Computed values

compound	case	theory	remark	result
(2×1) Si(100) with F on every dimer atom, one each	etch step (*Si)SiF3 + HF(g) → *SiH + SiF4(g) (HF breaking the last Si-Si back bond; once the site has reacted with 2 F2), 1.18 nm² supercell	rev-vdW-DF2//r2SCAN+rVV10	r2SCAN+rVV10 missed its lab check on barriers	activation barrier relative to the adsorbed state 1.50 eV; saddle-point energy relative to the separated reactants 1.30 eV; activation energy of the reverse reaction, measured from the adsorbed products 3.07 eV; overall energy barrier, desorption included (largest energy rise from any state to any later state) 1.50 eV
SiO2(101) surface (α-cristobalite) bearing 4.9 OH/nm² as single silanols	reaction Hf-O-H* + Sn(NMe2)4 → Hf-O-Sn(NMe2)3* + HNMe2 (next cycle's ligand exchange; following O-H* + HfCl4 → O-HfCl3* + HCl and then O-HfCl3* + H2O → O-HfCl2(OH)* + HCl and then O-HfCl2(OH)* + H2O → O-HfCl(OH)2* + HCl and then O-HfCl(OH)2* + H2O → O-Hf(OH)3* + HCl; the grafted Hf is bonded to one O and one OH of the surface), 1.63 nm² supercell	r2SCAN+rVV10	this method missed its lab check on barriers	activation barrier relative to the adsorbed state 0.04 eV; ΔETS with reactants at infinite separation as reference -1.63 eV; reverse reaction barrier relative to the adsorbed product state 0.80 eV; overall activation energy, largest rise from any state to a later one, with desorption included 1.25 eV